When an O guest atom in an interstitial hole of the asymmetric 22° (10 -9 -1 7)/(5 -11 6 7) grain boundary of A3 (hcp) Ru (site ranked 11 of 136 by stability with a machine-learned interatomic potential (1 = most stable), 0.84 solute atoms/nm²) is calculated with DFT-r2SCAN (remark: the solute changed the boundary's structure), the shortest oxygen-ruthenium distance is 1.94 Å, the Bader charge on the oxygen solute is -0.98 e and the V_Vor of solute O is 11.9 Å^3.